Computed values

When Ti2InN in R3m is calculated with HSE06, the formation energy is -1.1 eV/atom.
We ran PBEsol on CaO₆SiTe in P6̄c2 and found that its formation energy is -2.2 eV/atom.
When marcasite-type OsP₂ in Pnnm is calculated with LAK, the formation energy is -0.5 eV/atom. In experiments on it, the formation enthalpy is -31.5 kcal/mol (298 K).
When AgInO₅Zn₃ in P1 is calculated with r2SCAN, the formation energy is -1.4 eV/atom.
When CoSc₃ in P6₃/mmc is calculated with HSE06 (remark: doubtful: it relaxed to a cell whose proportions differ from the given one's by over 8%), the formation energy is 0.2 eV/atom.
When Mg2Nb2IBr7 in Cm is calculated with LDA (remark: doubtful: it includes the strain energy of another functional's geometry), the formation energy is -1.3 eV/atom.
We ran PBEsol on Co₆Cu₃NbTa₂ in Immm and found that its formation energy is -0.1 eV/atom.
We ran SCAN+rVV10 on CdMg₂O₄Zn in I4̄ and found that its formation energy is -2.2 eV/atom.
We ran PBEsol on BeHg₆Te₇ in R3m and found that its formation energy is -0.1 eV/atom.
When Ba2ScNaO4 in P4/mmm is calculated with SCAN+rVV10, the formation energy is -2.9 eV/atom.
When C₃HfNbW in I4mm is calculated with r2SCAN+D3(BJ)+SOC, the formation energy is -0.5 eV/atom.
When As₂Sr₃ in P3̄m1 is calculated with WC, the formation energy is -1.2 eV/atom. Experimentally, As2Sr3 (phase not stated) has a formation enthalpy of -147.3 kcal/mol (298 K).
We ran HSE06 on Cu₂NiSr in R3̄m (remark: doubtful: it includes the strain energy of another functional's geometry) and found that its formation energy is 0.0 eV/atom.
When CuZn2Si in Pmm2 is calculated with PET-OMAD-S (machine-learned potential), the formation energy is 0.1 eV/atom.
When half-Heusler PdSbY is calculated with r2SCAN, the formation energy is -1.3 eV/atom.
We ran PET-OMat-S (machine-learned potential) on MAX-phase CGaNb₂ and found that its formation energy is -0.6 eV/atom.
When InAl4P3As2 in Imm2 is calculated with vdW-DF-cx (remark: doubtful: it includes the strain energy of another functional's geometry), the formation energy is -0.5 eV/atom.
When CuPt₂Zn in Fm3̄m is calculated with r2SCAN+D3(BJ)-ATM, the formation energy is -0.4 eV/atom.
When HfTa₄Zr in F4̄3m is calculated with LDA (remark: doubtful: it includes the strain energy of another functional's geometry), the formation energy is 0.1 eV/atom.
We ran r2SCAN on Bi₃O₂S₄Sb in Cm and found that its formation energy is -0.7 eV/atom.
We ran r2SCAN on Ca₂La₄Pd₅Pt in I4/mmm and found that its formation energy is -0.8 eV/atom.
We ran BLYP+D3(BJ) on Ag₂GeHgS₄ in I4̄2m and found that its formation energy is -0.4 eV/atom.
We ran PBEsol on CaRh₃Sn₂ in P6mm and found that its formation energy is -0.6 eV/atom.
We ran r2SCAN on As₃Ge₂Mg₂P in C2 and found that its formation energy is -0.4 eV/atom.